DFT results

At the DFT-r2SCAN level, a configurationally random alloy of CaxTm1−xNi2Ge2 (x = 0.75) (No. 139) shows a formation energy per atom of -0.59 eV/atom.

At the DFT-HSE06 level, the (001) surface of C18H20N4NiO6 (P-1) (ending in H over H, C, H, N, 2 C, CH, 2 C and N, from the bulk band edges) shows an electron affinity χ of -0.22 eV.

According to DFT-r2SCAN, the (102) surface of SrHfPt (P4/nmm) (ending in Hf over Pt) has a direction-averaged surface stress (tensile positive) of 0.9 N/m.

At the r2SCAN+rVV10 with HSE06 band edges level, the In(Sn) defect in SnTe (No. 62) shows a (0/−1) charge transition level above the VBM of 0.00 eV and a (0/−1) charge transition level below the CBM of 0.46 eV.

At the DFT-HSE06 level, the Cu2BeSiSe4 (001) surface (No. 121) (terminated by a half layer of Cu over 2 Se, from the bulk band edges) shows an electron affinity χ of 3.16 eV.

According to DFT-r2SCAN, the Ca2Ti7O16 (02-21) surface (No. 148) (terminated by O over 3 O and Ti) has a surface relaxation Δz of the outer O atoms (relative to the slab center, outward positive) of -0.14 Å.

According to DD-RSH-CAM, the Cr(Al) defect in Al7BN8 (No. 8) (site 4b at 0.34 0.24 0.17) has a zero-phonon transition energy for hole capture by the q = -1 defect of 3.83 eV, a Franck-Condon shift d_FC for capture of a hole by a center of charge -1 of 0.91 eV, a mean phonon energy of the q → q + 1 hole-capture transition with q = -1 of 86 meV, a lower bound to the Huang-Rhys S factor for hole capture at a centre in charge state -1 of 10.6, a classical barrier for nonradiative hole capture in charge state -1 of 2.32 eV and a peak emission energy E_em for hole capture at charge -1 (if radiative) of 2.91 eV.

According to r2SCAN with HSE06 band edges, the N(Se) defect in ordered AgAlSe1.5S0.5 (No. 5) (site 4c at 0.25 0.73 0.72, in the growth that favours it most) (remark: further charges may be stable) has an E_f(q = 0, E_F = E_VBM) of 2.84 eV and an E_f(q = -1, E_F = E_VBM) of 3.38 eV.

According to DFT-HSE06, a configurationally random alloy of InxGa1−xSe (x = 0.25) (No. 187) has a theoretical band-gap energy of 1.62 eV.

According to r2SCAN with HSE06 band edges, the C(P) defect in AlGeP (No. 156) (site 1c at 2/3 1/3 0.41, in the growth that favours it most) has a midgap formation energy of 0.89 eV.

According to r2SCAN+rVV10 with HSE06 band edges, the V(S) defect in 3R-MoSeS (No. 160) has a (0/−1) charge transition level above the VBM of 0.87 eV, a (0/−1) charge transition level below the CBM of 0.49 eV, a (−1/−2) charge transition level above the VBM of 1.31 eV and a (−1/−2) charge transition level below the CBM of 0.06 eV.

At the r2SCAN+rVV10 with HSE06 band edges level, the F(S) defect in ordered GeSe0.5S0.5 (No. 26) (in the growth that favours it most) shows an E_f(q = +1, E_F = E_VBM) of 0.57 eV, an E_f(q = 0, E_F = E_VBM) of 1.63 eV and an E_f(q = -1, E_F = E_VBM) of 2.25 eV.